Computed values

cubic potassium tetrafluoroborate (P213) by r²SCAN → equilibrium crystal shape (ECS) flatness 1, crystal elongation from the Wulff construction 1, formation energy of a 5 nm nanoparticle -3.209 eV per atom
trigonal Sc7Zr11HgB34Bi (P3m1) by r²SCAN → equilibrium crystal shape (ECS) flatness 9.13
trigonal LiTa6Nb12C15S6 (P-31m) by r²SCAN → equilibrium crystal shape (ECS) flatness 6.45, formation energy of a 5 nm nanoparticle -0.740 eV per atom, Wulff shape sphericity Ψ 0.53
orthorhombic B3AsO6 (P212121), face: (0 1 3) by r²SCAN (remark: with most of the surface rearranged) → equilibrium crystal shape (ECS) flatness 1.28
tetragonal W24Mo3TcGeAs (P4mm) by r²SCAN → equilibrium crystal shape (ECS) flatness 5.51, formation energy of a 5 nm nanoparticle 0.250 eV per atom